Computed values

chalcopyrite CuAlS<sub>2</sub> (I-42d), (110)-plane biaxial strain: +2%
functional: r²SCAN
onset of the high-absorption region (α ≥ 10/μm): 3.288 eV
optical reflectivity at a wavelength of 589 nm: 21.06 %
index of refraction at 589 nm: 2.696
imaginary refractive index (589 nm): 0.005
index of refraction at 193 nm: 2.865
imaginary refractive index (193 nm): 1.047
measured: unstrained CuAlS2 (chalcopyrite, I-42d): refractive index = 2.4

Sc2MnTeO8 (Cmmm), spins alternating (010) planes
functional: HSE
onset of the high-absorption region (α ≥ 10/μm): 3.559 eV
optical reflectivity at a wavelength of 589 nm: 14.94 %
index of refraction at 589 nm: 2.260
imaginary refractive index (589 nm): 0.000
index of refraction at 193 nm: 2.184
imaginary refractive index (193 nm): 0.934

CaHfNb<sub>2</sub>O<sub>8</sub> (I-4m2)
functional: SCAN+rVV10
onset of the high-absorption region (α ≥ 10/μm): 4.869 eV
optical reflectivity at a wavelength of 589 nm: 13.29 %
index of refraction at 589 nm: 2.147
imaginary refractive index (589 nm): 0.000
index of refraction at 193 nm: 2.448
imaginary refractive index (193 nm): 0.948

In<sub>4</sub>GaB<sub>2</sub>P<sub>7</sub> (Imm2), (010)-plane biaxial strain: +3%
functional: HSE
onset of the high-absorption region (α ≥ 10/μm): 2.617 eV
optical reflectivity at a wavelength of 589 nm: 31.84 %
index of refraction at 589 nm: 3.582
imaginary refractive index (589 nm): 0.161
index of refraction at 193 nm: 1.802
imaginary refractive index (193 nm): 2.809

CaBi<sub>2</sub>ZrO<sub>6</sub> (R3), pressure: 8 GPa
functional: GGA-PBEsol
onset of the high-absorption region (α ≥ 10/μm): 3.153 eV
optical reflectivity at a wavelength of 589 nm: 21.10 %
index of refraction at 589 nm: 2.699
imaginary refractive index (589 nm): 0.000
index of refraction at 193 nm: 2.040
imaginary refractive index (193 nm): 1.979

K<sub>2</sub>TiBr<sub>4</sub>I<sub>2</sub> (C2/m), pressure: 1.5 GPa
functional: HSE
onset of the high-absorption region (α ≥ 10/μm): 2.430 eV
optical reflectivity at a wavelength of 589 nm: 17.91 %
index of refraction at 589 nm: 2.467
imaginary refractive index (589 nm): 0.003
index of refraction at 193 nm: 1.943
imaginary refractive index (193 nm): 0.515

WAlS<sub>4</sub> (C2/m)
functional: r²SCAN
onset of the high-absorption region (α ≥ 10/μm): 1.133 eV
optical reflectivity at a wavelength of 589 nm: 42.45 %
index of refraction at 589 nm: 3.340
imaginary refractive index (589 nm): 2.092
index of refraction at 193 nm: 2.419
imaginary refractive index (193 nm): 1.657

SrZrTeO<sub>6</sub> (P312), pressure: 9 GPa
functional: DD-r2SCANH
onset of the high-absorption region (α ≥ 10/μm): 7.263 eV
optical reflectivity at a wavelength of 589 nm: 7.864 %
index of refraction at 589 nm: 1.780
imaginary refractive index (589 nm): 0.000
index of refraction at 193 nm: 2.048
imaginary refractive index (193 nm): 0.006

BeCd<sub>2</sub>HgS<sub>4</sub> (I-42m)
functional: MN15
onset of the high-absorption region (α ≥ 10/μm): 4.382 eV
optical reflectivity at a wavelength of 589 nm: 15.39 %
index of refraction at 589 nm: 2.291
imaginary refractive index (589 nm): 0.000
index of refraction at 193 nm: 2.519
imaginary refractive index (193 nm): 0.811

In<sub>2</sub>Al<sub>4</sub>PSb<sub>5</sub> (P3m1)
functional: r2SCAN+D4
onset of the high-absorption region (α ≥ 10/μm): 2.381 eV
optical reflectivity at a wavelength of 589 nm: 35.25 %
index of refraction at 589 nm: 3.908
imaginary refractive index (589 nm): 0.235
index of refraction at 193 nm: 0.951
imaginary refractive index (193 nm): 2.367

Ca<sub>2</sub>MgMoO<sub>6</sub> (C2/m)
functional: GGA-PBEsol
onset of the high-absorption region (α ≥ 10/μm): 2.848 eV
optical reflectivity at a wavelength of 589 nm: 19.57 %
index of refraction at 589 nm: 2.587
imaginary refractive index (589 nm): 0.000
index of refraction at 193 nm: 2.141
imaginary refractive index (193 nm): 0.079

Ruddlesden-Popper Sr<sub>2</sub>SnO<sub>4</sub> (I4/mmm), pressure: 3 GPa
functional: GGA-PBEsol
onset of the high-absorption region (α ≥ 10/μm): 4.438 eV
optical reflectivity at a wavelength of 589 nm: 12.23 %
index of refraction at 589 nm: 2.075
imaginary refractive index (589 nm): 0.000
index of refraction at 193 nm: 2.361
imaginary refractive index (193 nm): 1.078

PbS2O8 (C2/m)
functional: r2SCAN+rVV10
onset of the high-absorption region (α ≥ 10/μm): 2.045 eV
optical reflectivity at a wavelength of 589 nm: 21.67 %
index of refraction at 589 nm: 2.606
imaginary refractive index (589 nm): 0.551
index of refraction at 193 nm: 1.649

antifluorite Mg<sub>2</sub>Ge, +2% uniaxial strain parallel to [001]
functional: LDA
onset of the high-absorption region (α ≥ 10/μm): 1.521 eV
optical reflectivity at a wavelength of 589 nm: 52.80 %
index of refraction at 589 nm: 5.921
imaginary refractive index (589 nm): 1.507
index of refraction at 193 nm: 0.398
imaginary refractive index (193 nm): 2.064
measured: unstrained Mg2Ge (Fm-3m): refractive index = 3.9 (at 550 nm, approximate value)

HfSn<sub>2</sub>PtS<sub>8</sub> (P3m1), (0001)-plane biaxial strain: +1.2%
functional: HSE
onset of the high-absorption region (α ≥ 10/μm): 2.451 eV
optical reflectivity at a wavelength of 589 nm: 29.69 %
index of refraction at 589 nm: 3.394
imaginary refractive index (589 nm): 0.027
index of refraction at 193 nm: 2.629
imaginary refractive index (193 nm): 1.862

ordered Cd<sub>0.75</sub>Hg<sub>0.25</sub>S (Amm2), (010)-plane biaxial strain: -0.75%
functional: mBJ
onset of the high-absorption region (α ≥ 10/μm): 3.152 eV
optical reflectivity at a wavelength of 589 nm: 16.87 %
index of refraction at 589 nm: 2.394
imaginary refractive index (589 nm): 0.026
index of refraction at 193 nm: 2.264
imaginary refractive index (193 nm): 1.102

ordered Cs<sub>3</sub>Ta<sub>0.5</sub>Nb<sub>0.5</sub>Se<sub>4</sub> (P-43m), constrained to the Cs<sub>6</sub>TaNbPo<sub>8</sub> lattice
functional: r²SCAN
onset of the high-absorption region (α ≥ 10/μm): 2.647 eV
optical reflectivity at a wavelength of 589 nm: 13.96 %
index of refraction at 589 nm: 2.193
imaginary refractive index (589 nm): 0.000
index of refraction at 193 nm: 1.638
imaginary refractive index (193 nm): 1.433

Sn<sub>3</sub>Cl<sub>2</sub>Br<sub>4</sub> (P-3m1)
functional: rev-vdW-DF2
onset of the high-absorption region (α ≥ 10/μm): 3.025 eV
optical reflectivity at a wavelength of 589 nm: 21.46 %
index of refraction at 589 nm: 2.726
imaginary refractive index (589 nm): 0.018
index of refraction at 193 nm: 0.776
imaginary refractive index (193 nm): 1.875

LiCu<sub>3</sub>ZrTe<sub>4</sub> (P-43m), shear strain of +2.4% between the [001] and [110] directions
functional: HSE
onset of the high-absorption region (α ≥ 10/μm): 2.870 eV
optical reflectivity at a wavelength of 589 nm: 24.86 %
index of refraction at 589 nm: 2.989
imaginary refractive index (589 nm): 0.000
index of refraction at 193 nm: 2.093
imaginary refractive index (193 nm): 1.658

ZrTeF<sub>2</sub> (Pmmn)
functional: GGA-PBEsol
onset of the high-absorption region (α ≥ 10/μm): 1.714 eV
optical reflectivity at a wavelength of 589 nm: 42.13 %
index of refraction at 589 nm: 4.236
imaginary refractive index (589 nm): 1.365
index of refraction at 193 nm: 1.008
imaginary refractive index (193 nm): 0.971

thortveitite-type Sc<sub>2</sub>Ge<sub>2</sub>O<sub>7</sub> (C2/m), pressure: 9 GPa
functional: HSE
onset of the high-absorption region (α ≥ 10/μm): 7.195 eV
optical reflectivity at a wavelength of 589 nm: 7.919 %
index of refraction at 589 nm: 1.783
imaginary refractive index (589 nm): 0.000
index of refraction at 193 nm: 2.110
imaginary refractive index (193 nm): 0.000
measured: Sc2Ge2O7 (C2/m) at ambient pressure: refractive index = 1.847

CdZnTe2 (P-4m2)
functional: TASK
onset of the high-absorption region (α ≥ 10/μm): 3.183 eV
optical reflectivity at a wavelength of 589 nm: 22.16 %
index of refraction at 589 nm: 2.779
imaginary refractive index (589 nm): 0.014
index of refraction at 193 nm: 1.880
imaginary refractive index (193 nm): 1.921

ZnSiP<sub>2</sub> (Pna2<sub>1</sub>), -0.75% uniaxial strain parallel to [100]
functional: r2SCANh
onset of the high-absorption region (α ≥ 10/μm): 3.471 eV
optical reflectivity at a wavelength of 589 nm: 27.52 %
index of refraction at 589 nm: 3.207
imaginary refractive index (589 nm): 0.000
index of refraction at 193 nm: 2.185
imaginary refractive index (193 nm): 2.809
measured: unstrained ZnSiP2 (I-42d): refractive index = 3.31 (at 600 nm, in the basal plane, 300 K)

beta-PbO (Pbcm), +1% uniaxial strain along [010]
functional: DD-RSH-CAM
onset of the high-absorption region (α ≥ 10/μm): 3.840 eV
optical reflectivity at a wavelength of 589 nm: 18.36 %
index of refraction at 589 nm: 2.499
imaginary refractive index (589 nm): 0.000
index of refraction at 193 nm: 2.003
imaginary refractive index (193 nm): 1.702
measured: unstrained PbO (massicot, Pbcm): refractive index = 2.51 (at 589 nm)

KFeO<sub>6</sub>I (P312), pressure: 5 GPa
functional: rMGGAC
onset of the high-absorption region (α ≥ 10/μm): 2.748 eV
optical reflectivity at a wavelength of 589 nm: 15.06 %
index of refraction at 589 nm: 2.268
imaginary refractive index (589 nm): 0.000
index of refraction at 193 nm: 1.439
imaginary refractive index (193 nm): 0.901

CsMg<sub>3</sub>ZnPAs<sub>2</sub> (Pmm2), (010)-plane biaxial strain: -0.5%
functional: r2SCAN+rVV10
onset of the high-absorption region (α ≥ 10/μm): 2.670 eV
optical reflectivity at a wavelength of 589 nm: 27.43 %
index of refraction at 589 nm: 3.192
imaginary refractive index (589 nm): 0.136
index of refraction at 193 nm: 1.174
imaginary refractive index (193 nm): 2.116

K<sub>2</sub>SrPbSn<sub>2</sub>O<sub>7</sub> (P3)
functional: HSE
onset of the high-absorption region (α ≥ 10/μm): 4.425 eV
optical reflectivity at a wavelength of 589 nm: 8.288 %
index of refraction at 589 nm: 1.809
imaginary refractive index (589 nm): 0.000
index of refraction at 193 nm: 1.775
imaginary refractive index (193 nm): 0.876

PbTe (P6<sub>3</sub>/mmc), +2% uniaxial strain parallel to [0001]
functional: r²SCAN
onset of the high-absorption region (α ≥ 10/μm): 1.764 eV
optical reflectivity at a wavelength of 589 nm: 59.19 %
index of refraction at 589 nm: 6.133
imaginary refractive index (589 nm): 3.038
index of refraction at 193 nm: 0.599
imaginary refractive index (193 nm): 1.957
measured: unstrained PbTe (Fm-3m): refractive index = 5.73 (extrapolated to infinite wavelength)

SrPbHf<sub>2</sub>O<sub>6</sub> (Imm2)
functional: PBE0
onset of the high-absorption region (α ≥ 10/μm): 5.745 eV
optical reflectivity at a wavelength of 589 nm: 12.72 %
index of refraction at 589 nm: 2.109
imaginary refractive index (589 nm): 0.000
index of refraction at 193 nm: 2.829
imaginary refractive index (193 nm): 0.606

Pb2ZnF6 (I4/mmm), on the lattice of Ba2ZnF6
functional: HSE
onset of the high-absorption region (α ≥ 10/μm): 6.392 eV
optical reflectivity at a wavelength of 589 nm: 6.518 %
index of refraction at 589 nm: 1.686
imaginary refractive index (589 nm): 0.000
index of refraction at 193 nm: 2.443
imaginary refractive index (193 nm): 0.174

CdSc<sub>2</sub>SnO<sub>6</sub> (R3), -0.5% uniaxial strain parallel to [0001]
functional: r2SCANh
onset of the high-absorption region (α ≥ 10/μm): 5.161 eV
optical reflectivity at a wavelength of 589 nm: 11.45 %
index of refraction at 589 nm: 2.023
imaginary refractive index (589 nm): 0.000
index of refraction at 193 nm: 2.663
imaginary refractive index (193 nm): 0.612

ordered In<sub>0.2</sub>Al<sub>0.8</sub>As<sub>0.8</sub>Sb<sub>0.2</sub> (I-4m2), pressure: 4 GPa
functional: HSE
onset of the high-absorption region (α ≥ 10/μm): 3.070 eV
optical reflectivity at a wavelength of 589 nm: 28.38 %
index of refraction at 589 nm: 3.280
imaginary refractive index (589 nm): 0.044
index of refraction at 193 nm: 1.684
imaginary refractive index (193 nm): 2.807